With r²SCAN, we obtain for Hg₄BeSe₃S₂ (space group Imm2) (at 4 GPa) a longest S–neighbour distance in the first coordination sphere of 2.518 Å and a volume change of -5.859 %.